Calculated properties

Formula & Space group & Functional & θD from the mean sound velocity [K] \\
\hline
CoSnCl6 & R-3 & PBEsol & 285.7 \\